{"compound": "C12H6HgI2N2O2", "space_group": "Cc", "method": "r2SCAN+rVV10", "mean Hg Bader volume [Å^3]": 25.1, "mean C Bader volume [Å^3]": 9.5, "mean O Bader volume [Å^3]": 18.0, "mean N Bader volume [Å^3]": 14.0, "mean H Bader volume [Å^3]": 6.2, "mean I Bader volume [Å^3]": 49.1}
{"compound": "MgNi2Sn4", "space_group": "R-3m, #166", "method": "DFT (r2SCAN)", "mean Mg Bader volume [Å^3]": 7.1, "mean Ni Bader volume [Å^3]": 16.3, "mean Sn Bader volume [Å^3]": 25.9}
{"compound": "Fe3GaSn2", "space_group": "P6/mmm, #191", "method": "DFT (r2SCAN)", "mean Fe Bader volume [Å^3]": 13.1, "mean Ga Bader volume [Å^3]": 19.2, "mean Sn Bader volume [Å^3]": 22.2}
{"compound": "Sc5ZnSn3", "space_group": "P63/mcm", "method": "DFT (r2SCAN)", "mean Sc Bader volume [Å^3]": 12.9, "mean Zn Bader volume [Å^3]": 22.1, "mean Sn Bader volume [Å^3]": 36.8}
{"compound": "Zr6NiSb2", "space_group": "P-62m", "method": "DFT (r2SCAN)", "mean Zr Bader volume [Å^3]": 18.1, "mean Ni Bader volume [Å^3]": 22.1, "mean Sb Bader volume [Å^3]": 30.7}
{"compound": "Y2N", "space_group": "R-3m, #166", "method": "r2SCAN+rVV10", "mean Y Bader volume [Å^3]": 20.7, "mean N Bader volume [Å^3]": 16.8}
{"compound": "Sc2Ni3Ga", "space_group": "P63/mmc, #194", "method": "DFT (r2SCAN)", "mean Sc Bader volume [Å^3]": 10.9, "mean Ni Bader volume [Å^3]": 15.7, "mean Ga Bader volume [Å^3]": 15.9}
{"compound": "CoO(SO4)", "space_group": "C2/c, #15", "method": "r2SCAN+U", "mean Co Bader volume [Å^3]": 7.2, "mean S Bader volume [Å^3]": 3.4, "mean O Bader volume [Å^3]": 13.8}
{"compound": "Hf2Nb4In3C3", "space_group": "C2/c", "method": "DFT (r2SCAN)", "mean Hf Bader volume [Å^3]": 13.8, "mean Nb Bader volume [Å^3]": 14.7, "mean In Bader volume [Å^3]": 24.1, "mean C Bader volume [Å^3]": 12.2}
{"compound": "NiCu2Zn6", "space_group": "P-3m1", "method": "DFT (r2SCAN)", "mean Ni Bader volume [Å^3]": 12.7, "mean Cu Bader volume [Å^3]": 12.7, "mean Zn Bader volume [Å^3]": 12.8}
{"compound": "La2Ni3RuSn4", "space_group": "P-4m2, #115", "method": "DFT (r2SCAN)", "mean La Bader volume [Å^3]": 22.3, "mean Ni Bader volume [Å^3]": 16.8, "mean Ru Bader volume [Å^3]": 21.6, "mean Sn Bader volume [Å^3]": 22.4}
{"compound": "Cd2InBi5", "space_group": "Cm", "method": "r2SCAN+rVV10", "mean Cd Bader volume [Å^3]": 23.4, "mean In Bader volume [Å^3]": 26.3, "mean Bi Bader volume [Å^3]": 32.7}
{"compound": "La4PtCu3", "space_group": "Pmm2, #25", "method": "DFT (r2SCAN)", "mean La Bader volume [Å^3]": 25.2, "mean Pt Bader volume [Å^3]": 29.8, "mean Cu Bader volume [Å^3]": 23.7}
{"compound": "BaP", "space_group": "C2/m, #12", "method": "r2SCAN+rVV10", "mean Ba Bader volume [Å^3]": 28.2, "mean P Bader volume [Å^3]": 32.8}
{"compound": "Bi2Sn6Se9", "space_group": "Cmcm, #63", "method": "r2SCAN+rVV10", "mean Bi Bader volume [Å^3]": 24.2, "mean Sn Bader volume [Å^3]": 23.8, "mean Se Bader volume [Å^3]": 31.0}
{"compound": "SrZrBi", "space_group": "P4/nmm, #129", "method": "r2SCAN+rVV10", "mean Sr Bader volume [Å^3]": 21.5, "mean Zr Bader volume [Å^3]": 23.4, "mean Bi Bader volume [Å^3]": 46.0}